Formula & Space group & Case & Functional & Remark & Result \\
\hline
removal of one hydrogen atom from an isolated Si$_{2}$HCl$_{5}$ molecule to leave Si(SiCl$_{3}$)Cl$_{2}$ & - & parent molecule: pentachlorodisilane & PBE0-D3(BJ)//ωB97X-D3(BJ) & not checked against measurements & bond dissociation energy at 0 K 3.53 eV \\
gas-phase dissociative electron attachment e⁻ + Ir(hfac)(C2H4) → Ir(C2H4)⁻ + hfac & - & hfac: hexafluoroacetylacetonato & ωB97M-V//ωB97X-D3(BJ) & not checked against measurements; a ground state's spin is unsure; spin-contaminated & thermochemical threshold energy at 0 K 3.43 eV \\
layered hexagonal (held flat) AlN with Nd on 33.3% of the cation sites & - & stress-free, one quasi-random Al32Nd16N48 cell & r2SCAN+rVV10 & - & effective coordination number of Al 3.7; mean bond length of Al 1.930 Å; effective coordination number of Nd 4.4; mean bond length of Nd 2.346 Å; effective coordination number of N 3.0; mean bond length of N 1.958 Å \\
perovskite BaSnO3 & - & (110) film at 0% biaxial strain, space group Pm-3m & r2SCAN+rVV10 & not checked against measurements & share of O in the valence band edge 0.99; share of Sn in the conduction band edge 0.70; share of O in the conduction band edge 0.29 \\
diamond cubic Si & - & C at a substitutional site next to an interstitial C atom (C$_{Si}$–C$_{i}$), charge -1, spin 1/2, about C2v symmetry, nucleus: Si with 1 C at 1.89 Å and 3 Si at 2.35 to 2.42 Å, 1.89 Å from the atom with the most spin, mean of 2 alike & PBEsol on HSE06 geometries & the isotropic part lacks core polarization & isotropic ²⁹Si hyperfine coupling a 19.5 MHz; axial ²⁹Si hyperfine coupling b (A∥ = a + 2b) -0.18 MHz \\
amorphous In-Ga-O with In:Ga = 1:1 & - & O atom (bonded to 4 In; 2.92 Å from the defect) at an O vacancy (charge +2; the missing O was bonded to 1 In and 2 Ga; nearest metals Ga at 1.8 Å, In at 2.3 Å, Ga at 2.7 Å, Ga at 2.8 Å and In at 3.2 Å) & DFT (r2SCAN) & such values missed their lab check; a learned potential made the glass; includes a lasting rearrangement of the glass & quadrupole coupling C_Q of ¹⁷O 1.88 MHz; field-gradient asymmetry η 0.54 \\
non-crystalline InGaZnO$_{4}$ & - & Ga atom (bonded to 4 O; 2.98 Å from the defect) at an O vacancy holding one H (charge -1; as H on metal; the missing O was bonded to 1 In, 1 Ga and 1 Zn; nearest metals Zn at 2.0 Å, In at 2.1 Å, Ga at 2.2 Å, Ga at 2.6 Å and Ga at 2.9 Å) & DFT (r2SCAN) & not checked against measurements; a learned potential made the glass; it may ionize in a larger cell; metals trap two of the electrons, and in HSE06 such forms are almost never as stable as charge +1; without the cell's charged background, about 0.2 eV higher per unit of positive charge; with the core hole its sign may differ & initial-state Ga 1s binding-energy shift (relative to its element's mean in the defect-free film) -0.29 eV; initial-state Ga 1s binding-energy shift (relative to the same atom without the defect) -0.23 eV \\
rock-salt TiN & Fm-3m & Nb on Ti's site next to a vacancy of Ti, in the lowest form on its migration path & RPBE & not checked against measurements & lowest principal value of the elastic dipole (positive if it expands the crystal) -1.8 eV; middle principal value of the elastic dipole (positive if it expands the crystal) -1.2 eV; highest principal value of the elastic dipole (positive if it expands the crystal) -0.6 eV \\
Mo & Im$\bar{3}$m, no. 229 & - & RPBE on rescaled r2SCAN geometries & not checked against measurements & bulk ballistic conductance per area at 300 K (along [1-21]) 1.21 ×10¹⁵ S/m² \\
SiBCN glass (H atomic fraction 8%, model stoichiometry Si$_{28}$B$_{24}$N$_{54}$C$_{8}$H$_{10}$) & - & reaction Si-N + HF → Si-F + H-N of one molecule with one Si-N bond, at one 1.86 Å bond picked for a low transition state, with the attacked Si bonded to 3 N and 1 C, and the leaving N to 3 Si at angles of 107° and 119° to the bond & r2SCAN+rVV10 & not checked against measurements; the glass is a bond-switching model; this glass's gap and easiest reactions may be those of defects & energy of the molecule beside the bond before it reacts (relative to the free gas and the empty glass) -0.91 eV \\
gaseous Ru(PF3)3 & - & name: tris(trifluorophosphine)ruthenium & ωB97M-V//ωB97X-D3(BJ) & not checked against measurements; a ground state's spin is unsure & vertical ionization energy 8.45 eV; adiabatic ionization energy 7.24 eV; vertical electron affinity 1.80 eV; adiabatic electron affinity 2.54 eV \\
ZrHfO$_{4}$ & P$\bar{1}$, no. 2 & Mg incorporated on the Hf sublattice (MgHf), an ordered alloy, with the pure elements as reservoirs & rev-vdW-DF2 with HSE06 band edges & not checked against measurements & formation energy with Fermi level in mid gap 4.18 eV; most stable charge with Fermi level in mid gap -2 e \\